- scandium palladium phosphide (ScPd7P2) (space group I4/mmm): DFT-r2SCAN ωp 4.17 eV, r.m.s. Fermi speed 5.15 ×10⁵ m/s, ρ·λ 16.5 ×10⁻¹⁶ Ω m², ħω_p,min 3.64 eV, largest principal plasma frequency 4.41 eV, best-axis ρλ 13.9 ×10⁻¹⁶ Ω m²
- cerium yttrium neptunium oxide (CeY2NpO8) (space group Pmmm): r2SCAN shifted to the HSE06 gap refractive index n along [100] at λ = 589 nm 4.03, refractive index at 589 nm for light polarized along b 2.46, real part of the refractive index for E ∥ c at 589 nm 2.51